rev-vdW-DF2 run on elementary step CH₃NC(CH₃)O* + * → CH₃C(O)NCH₂* + H* on Cu(111) (remark: this method missed its lab check) finished: activation barrier from the adsorbed reactant = 1.40 eV
DFT-r2SCAN run on In-Ga-O in the amorphous phase (In:Ga at. ratio 1:5), O atom (bonded to 1 In and 3 Ga; to 1 In and 2 Ga without the defect; 3.67 Å from the defect) at interstitial H (charge -1; as a hydroxyl; nearest metals Ga at 2.6 Å, In at 2.7 Å, Ga at 2.8 Å, Ga at 3.1 Å and Ga at 3.2 Å) (remark: not checked against measurements; a learned potential made the glass; metals trap two of the electrons, and in HSE06 such forms are almost never as stable as charge +1; includes a lasting rearrangement of the glass; without the cell's charged background, about 0.2 eV higher per unit of positive charge; with the core hole its sign may differ) finished: initial-state O 1s binding-energy shift (relative to its element's mean in the defect-free film) = 0.14 eV, initial-state O 1s binding-energy shift (relative to the same atom without the defect) = 0.19 eV
DFT-r2SCAN run on titanium monosilicide (TiSi) (Pnma), V_Ti–S complex (remark: not checked against measurements) finished: log10 of the vacancies per host atom needed to trap half of the S (100 °C) = -41.6, log10 of the vacancies per host atom needed to trap half of the S (400 °C) = -23.3, log10 of the vacancies per host atom needed to trap half of the S (800 °C) = -14.8
DFT-r2SCAN run on Hf atom dissolved interstitially in amorphous W₂N, relaxation started from the biggest holes in the network, averaged over sites (remark: this method missed its lab check; a learned potential made the glass; an estimate, as the glass settled further at some sites; single hops understate the barrier to diffusion) finished: solution energy at the easiest hop's saddle (against bulk Hf) = 0.89 eV
HSE06 on r2SCAN geometries run on In-Zn-O in the amorphous phase (In:Zn at. ratio 1:5), Zn atom (bonded to 4 O; to 5 O without the defect; 3.05 Å from the defect) at interstitial H (charge +1; as a hydroxyl; nearest metals Zn at 2.2 Å, Zn at 2.4 Å, Zn at 2.6 Å, Zn at 2.7 Å and In at 2.8 Å) (remark: such values missed their lab check; a learned potential made the glass; the sign means little, as η is near 1) finished: quadrupole coupling C_Q of ⁶⁷Zn = -17.2 MHz
DFT (LDA) run on Ruddlesden-Popper-type Ba₅Ti₄O₁₃, zero applied stress (remark: not checked against measurements) finished: energy relative to 4 perovskite BaTiO3 + 1 rock-salt BaO = -417.0 meV per formula unit
r2SCAN+rVV10 run on amorphous InGaZnO4 with 6.9 OH per nm², band of the scissor of SiH2 bonded to two O (one mode per cell) at the reacting site after the step O-H* + O-SiH2(NHtBu)* → (O)2SiH2* + tBuNH2 (earlier: SiH2(NHtBu)2 binds at O-H and loses NHtBu as tBuNH2), 1.2 nm² cell (remark: such values missed their lab check in r2SCAN+rVV10; one small patch, and a learned potential made the glass; the product may have lower forms) finished: harmonic wavenumber = 997 cm-1, harmonic wavenumber with D in place of H = 723 cm-1
RPBE//r2SCAN+rVV10 run on clean CoO(100), reaction Co* + CH3COOH(g) → Co(CH3COO)* + H* (on O) at a top Co atom (originally bonded to 5 O), cell area 1.42 nm² (remark: not checked against measurements) finished: reaction energy of the ligand's uptake = -0.48 eV
r2SCAN+rVV10 run on bare Ru(0001) surface, band of the up-and-down vibration of H bonded to three Ru (one mode per cell) at the reacting site after the step aniline → NHPh* + H* (aniline dissociates at a bond to H), simulation cell of 1.0 nm² (remark: not checked against measurements; the product may have lower forms) finished: infrared intensity (per cell, field normal to the surface) = 0.4 km/mol
r2SCAN molecular dynamics run on rearranged form of amorphous HfO2 with F, then modified (O replaced by 2 F: 1.7 per nm²), recoil ejection of HfF from the surface, kick along the outward normal to the group HfF as a whole, which has 5 Hf-O and 2 Hf-F bonds to the surface and whose Hf lies 3.35 Å below the highest atom, 1.19 nm² cell at 0 K, one trajectory after a recoil of 18.64 eV, the departing fragment being the kicked atoms with any ligands that hung on them, less any that have broken away (remark: may be off, as the trajectory didn't conserve energy well; a learned potential made the glass) finished: magnetic moment within the departing fragment's atomic spheres (at 119.86 fs) = 0.00 μB, magnetic moment within the departing fragment's atomic spheres (at 146.58 fs) = 0.00 μB, magnetic moment within the departing fragment's atomic spheres (at 176.03 fs) = 0.00 μB, magnetic moment within the departing fragment's atomic spheres (at 203.44 fs) = 0.00 μB, magnetic moment within the departing fragment's atomic spheres (at 235.34 fs) = 0.00 μB, magnetic moment within the departing fragment's atomic spheres (at 267.12 fs) = 0.00 μB
DD-PBE0 on HSE06 geometries run on C (Fd-3m), Be on C's site next to Sn on C's site, charge -1, spin 1/2, about C3v symmetry, nucleus: C with 4 C at 1.54 to 1.57 Å, 2.4 Å from the atom with the most spin, mean of 3 alike finished: isotropic ¹³C hyperfine coupling a = 20.4 MHz, axial ¹³C hyperfine coupling b (A∥ = a + 2b) = 0.81 MHz, net spin on the atom (in its Voronoi cell) = 0.010 electrons
r2SCAN+rVV10 run on an α-In2Se3-type monolayer of AlInSSe2 (Se-Al-S-In-Se from the bottom), the polar form is the one with its fourfold metal below, uniform polarization reversal at fixed lattice, starting with the fourfold metal below and sixfold above, s is the path length over all atoms (remark: not checked against measurements) finished: electrostatic potential step at s = 4.51 Å (vacuum above minus below) = 1.74 V
DFT-HSE06 run on an As vacancy near the interface of Al2O3 on In-terminated InAs(001), 2.0 Å into the InAs from interface 1, the upper cation-terminated (001) face of InAs against Al2O3 (remark: one site in one model; a metastable level; a nearby site is lower; a lower state of another sort isn't counted; includes a wider rearrangement of the stack; the defect moves or rebonds away from this site; this method missed its lab check) finished: transition level above valence band of InAs (+2/+1) = 0.03 eV
r2SCAN+rVV10 run on NH₂/NH-terminated β-Si₃N₄(101̄0) (4.5 NH₂/nm², 4.5 NH/nm²), etch step (*N)3Si(NH2) + HF(g) + HF(g) → (*N)3SiF + HF(g) + NH3(g) (HF replacing NH2, with a second HF as the proton's relay), in-plane cell area of 1.32 nm² (remark: the saddle covers only a later part of the step; the saddle covers only part of the step) finished: zero-point correction to the activation barrier (from the adsorbed state) = 0.04 eV, zero-point correction to the transition-state energy (relative to the separated reactants) = 0.21 eV
r2SCAN+rVV10//rev-vdW-DF2 run on NH₃ adsorbed on the MeCp-precovered Rh(111) surface (1.9 MeCp/nm²), A = 1.57 nm² (remark: the same calculation in rev-vdW-DF2 missed its lab check on clean surfaces; the slab's lower magnetic state isn't used) finished: adsorption energy (negative if bound) = -0.97 eV
r2SCAN+rVV10 run on Sb_2 on unpassivated Ge(100) p(2×2) (buckled-dimer reconstruction), most stable cluster geometry obtained, surface reaction not included (remark: this method missed its lab check) finished: binding energy per atom against free atoms (positive if bound) = 3.27 eV
LAK ΔSCF on r2SCAN geometries run on amorphous In-Ga-Zn oxide (In:Ga:Zn = 1:2:1), O atom (neighbours Ga at 1.84 Å (which has 4 O), Ga at 1.89 Å (4 O), Zn at 2.01 Å (4 O); H at 2.19 Å; 2.19 Å from the defect) at interstitial H (charge -1; as H on metal; nearest metals In at 1.7 Å, Ga at 1.8 Å, Ga at 2.5 Å, Zn at 3.1 Å and Ga at 3.4 Å) (remark: not checked against measurements; a learned potential made the glass; usually not the lowest form at this charge; includes a lasting rearrangement of the glass; without the cell's charged background, about 0.2 eV higher per unit of positive charge) finished: core-level O 1s binding-energy shift (relative to its element's mean in the defect-free film) = -0.52 eV
DD-PBE0 on HSE06 geometries run on c-diindium trioxide, substitutional Zn impurity at the In site adjacent to a substitutional Hf impurity at the In site, charge +1, spin 1/2, on the In site with 6 O at a mean 2.19 Å and the In site with 6 O at a mean 2.19 Å, about C1 symmetry, nucleus: O with 1 Zn at 2.08 Å and 3 In at 2.24 to 2.43 Å, with the most spin (remark: a lower, rearranged state exists) finished: isotropic ¹⁷O hyperfine coupling a = -45.2 MHz, axial ¹⁷O hyperfine coupling b (A∥ = a + 2b) = -80.2 MHz, quadrupole coupling eQVzz/h of ¹⁷O = -9.33 MHz, net spin on the atom (in its Voronoi cell) = 0.515 electrons
DFT-r2SCAN run on amorphous Ga-Zn oxide (Ga:Zn = 1:1), Zn atom (bonded to 4 O; 2.37 Å from the defect) at interstitial H (charge +1; as a hydroxyl; nearest metals Zn at 2.4 Å, Zn at 2.4 Å, Zn at 2.4 Å, Zn at 2.7 Å and Ga at 2.7 Å) (remark: such values missed their lab check; a learned potential made the glass) finished: quadrupole coupling C_Q of ⁶⁷Zn = -28.4 MHz, field-gradient asymmetry η = 0.88
DFT-r2SCAN run on zincblende gallium monophosphide, substitutional Y impurity at the Ga site, global-minimum configuration found for each charge state (remark: not checked against measurements) finished: relaxation volume (charge 0) = 19.8 Å³, slope of the formation energy with tensile biaxial strain in the (001) plane (charge 0) = -125 meV/%, slope of the formation energy with tensile strain under uniaxial stress along [110] (charge 0) = -61 meV/%
rev-vdW-DF2//r2SCAN+rVV10 run on adsorbate-free Sc₂O₃(111) (bixbyite), ligand transfer O* + SF4 → O-SF3* + F*, which hands F to a top Sc atom (originally bonded to 5 O), cell area 1.67 nm² (remark: not checked against measurements) finished: adsorption energy before reaction (negative if bound) = -0.93 eV
r2SCAN+rVV10 run on restructured clean m-ZrO₂(001) after substituting 2 F for each of 0.9 O atoms per nm², cell area 1.07 nm² (remark: a rebuilt layer, which a real surface needn't reach) finished: mean Bader charge (added F bonded to 2 Zr) = -0.78 e, mean F-Zr bond length (added F bonded to 2 Zr) = 2.195 Å
HISS run on interstitial O atom in the vicinity of the a-HfO₂/a-In₃GaZn₂O₈ interface, z = 5.1 Å into a-HfO₂ (z = 0 at interface 1), bonding neighbors: q = +2, 3 Hf + 1 O, and q = -2, 3 Hf (remark: one site in one model; includes a wider rearrangement of the stack; the defect moves or rebonds away from this site; the same calculation in HSE06 missed its lab check) finished: transition level above valence band of amorphous In3GaZn2O8 (0/-2) = 1.58 eV
dielectric-dependent r2SCAN hybrid on r2SCAN geometries run on gallium monoarsenide (GaAs) (F4̄3m), substitutional As on the Ga site at the As core of the vacancy Frank partial, Burgers vector b = 1/3⟨111⟩, dislocation line ∥ ⟨110⟩, stacking fault plane (111), most stable core found, defect spacing along the line 16.0 Å (remark: the same calculation in r2SCAN missed its lab check in Si; the clean core has a lower form, which was corrected for) finished: binding energy to the dislocation (positive if they attract, Fermi level at mid-gap, charge 0 at the core and +1 in the bulk) = 1.46 eV